Task: estimate the DFT (r2SCAN) result for the Ca7NbSi2N9 (111) surface (No. 11) (outermost layer N, subsurface 5 Ca, from the bulk band edges).
Answer: ionization potential (IP) 3.18 eV

Q: What does hybrid DFT (HSE06) give for the FeC6H2O4N2·2H2O (100) surface (No. 2) (outermost layer H (out of H2O), subsurface HO (out of H2O) and O, from the bulk band edges)?
A: The ionization potential (IP) is 4.99 eV.

Q: What does hybrid DFT (HSE06) give for the CuTi2O2(PO4)2 (10-2) surface (No. 14) (outermost layer O, subsurface O and Ti, from the bulk band edges)?
A: The ionization potential (IP) is 8.48 eV.

Task: estimate the DFT (r2SCAN) result for the Cu2SiS3 (100) surface (No. 36) (outermost layer CuS, subsurface SiS, from the bulk band edges).
Answer: ionization potential (IP) 5.06 eV

Q: What does hybrid DFT (HSE06) give for the (001) surface of C6H18MnN4Se3Sn (P-1) (ending in H over 2 H, from the bulk band edges)?
A: The ionization potential (IP) is 4.44 eV.

Task: estimate the r2SCAN+U result for the Ca6MoO8 (101) surface (No. 139) (outermost layer half a plane of Ca, subsurface O, from the bulk band edges).
Answer: ionization potential (IP) 3.42 eV

Task: estimate the hybrid DFT (HSE06) result for the GaTaF6 (100) surface (No. 225) (outermost layer F, subsurface GaTaF4, from the bulk band edges).
Answer: ionization potential (IP) 8.21 eV

Task: estimate the DFT (r2SCAN) result for the (021) surface of Ba2VN3 (Cmce) (ending in Ba over N, Ba, N, V, N and BaN2, from the bulk band edges).
Answer: ionization potential (IP) 2.22 eV

Task: estimate the r2SCAN+rVV10 result for the trigonal tellurium (10-11) surface (No. 152) (outermost layer Te, subsurface Te and Te, from the bulk band edges).
Answer: ionization potential (IP) 5.02 eV
Measurements on Te (P3121) find an ionisation energy of 4.9 eV (photoemission threshold).

Q: What does DFT (r2SCAN) give for the (10-1) surface of GdB3O6 (C2/c) (ending in 2 O over B, from the bulk band edges)?
A: The ionization potential (IP) is 7.04 eV.

Task: estimate the r2SCAN+rVV10 result for the Ca6Se5S (10-1) surface (No. 12) (outermost layer Ca6Se5S, subsurface Ca6Se5S, from the bulk band edges).
Answer: ionization potential (IP) 4.96 eV

Task: estimate the DFT (r2SCAN) result for the (100) surface of PrY3S6 (P21/m) (ending in S over Y and S, from the bulk band edges) (remark: 4f levels left out).
Answer: ionization potential (IP) 5.41 eV